First-principles data

Compound	Space group	Theory	Magnetic moment per atom [μB per atom]
LaBiS	P4/nmm	r2SCAN meta-GGA	0.0
GaZr7N8	Fm-3m	r2SCAN meta-GGA	0.0
Pt6AlSn	#225	r2SCAN meta-GGA	0.0
Sb6Te13	#164	r2SCAN+rVV10	0.0
Zr3SiC2	#194	r2SCAN meta-GGA	0.0
Na2AlTaO5	Cc	r2SCAN meta-GGA	0.0
MoB2O6	#5	HSE06 hybrid DFT	0.0
AgBiO2	#15	r2SCANh	0.0
Ta2SbAs	#187	r2SCAN+rVV10	0.0
calcium pyroniobate (Ca2Nb2O7)	#9	r2SCANh	0.0
Y2Sc2Zr2BeB11	Pm	r2SCAN meta-GGA	0.0
NbBeSi	Immm	r2SCAN meta-GGA	0.0